lanthanum yttrium oxide (LaYO3) (space group P-6m2), neutral O vacancy (VO), relative to the pure elements, supercell of 30 atoms by DFT (r2SCAN) -> formation energy 6.36 eV
SrMg5 (space group P6/mmm) by vdW-DF-C09 -> near-Fermi-level density of states (DOS, window half-width ≈ 0.4 eV) 0.537 states/eV per atom
rhombohedral KNbO3 (space group R3m), Ni substituting for Nb, 11.1% Ni by DFT (r2SCAN) -> max. atomic spin moment ms 0.043 Bohr magnetons
RuCo2PtAl4 (space group R-3m) by DFT-PBEsol -> a-axis lattice constant 4.133 angstrom, unit-cell edge length c 20.28 angstrom, D_calc 8.669 g/cm3, mean nearest-neighbour distance 2.502 angstrom, shortest nearest-neighbor distance 2.478 angstrom
TiNiO3 (space group R3c) by hybrid DFT (HSE06) (remark: not the ground state) -> max. atomic spin moment ms 1.704 Bohr magnetons [measured: TiNiO3 (R-3): ordered moment = 2.3 μB (for Ni, neutron diffraction)]
CaMnF5 (space group C2/c) by vdW-DF2 (remark: not the ground state; doubtful) -> theoretical widest DOS gap near the Fermi level EF 0.758 eV
KAgReBr6 (space group P312) by MACE-MPA-0 (machine-learned potential) -> K0 11 GPa
(11-20) Cs2KI3 surface (space group P-3m1), film thickness 7.9 Å by DFT (r2SCAN) -> ionization potential 5.27 eV
Y6GeP2Se3 (space group P-1), neutral P vacancy (VP), supercell size: 36 atoms by DFT (r2SCAN) -> near-Fermi-level density of states (DOS, window half-width ≈ 0.4 eV) 0.311 states/eV per atom
Li2Ba2PSb (space group P-6m2) by DFT (LDA) -> hole effective mass (harmonic mean over directions) 0.288 m0
(11-20) W2MoSiC4 surface (space group P3m1), film thickness 6.2 Å by DFT (LDA) (remark: doubtful: it includes the strain energy of another functional's geometry) -> surface formation energy 1.66 J/m2
Ti4AuC2As (space group P-6m2) by hybrid DFT (HSE06) -> near-Fermi-level density of states (DOS, window half-width ≈ 0.4 eV) 0.492 states/eV per atom
NaHCN2 (space group Pbcm), Ga substituting for C, 1 in 8 by DFT (LDA) (remark: doubtful: the result may have an error that comes from the set-up or the analysis) -> max. atomic spin moment ms 0.186 Bohr magnetons
Sc4SnGeO4 (space group Cmmm) by MACE-MPA-0 (machine-learned potential) -> elastic Debye temperature θD 320.6 K
Ba4AgAuO6 (space group Cmcm), P substitutional on O (PO) (site 3 of 3), 1 out of 12 by DFT-PBEsol -> substitution energy E_sub 4.28 eV
Ga4Al4Te3Se5 (space group P3m1), neutral Se vacancy (site 3 of 5), 48-atom cell by r²SCAN+D3(BJ) -> mean outward relaxation of the nearest neighbours around the defect -0.274 angstrom, maximum host-atom displacement 0.275 angstrom